Rb2FeBr5 (I4mm) | GGA-PBEsol (remark: not the ground state; doubtful: the gap is so narrow that the bands may be inverted) | reciprocal of the direction-averaged inverse hole effective mass 2.288 m₀
Bi2Si2O7 (C2/m) | mBJ | reciprocal of the direction-averaged inverse hole effective mass 1.043 m₀
AgTlMnTe2 (F222), at 2 GPa | evGW0@r²SCAN | calculated band gap 1.4 eV
KZnP (P6̄m2) | AFQMC | atomisation energy per atom 2.455 eV/atom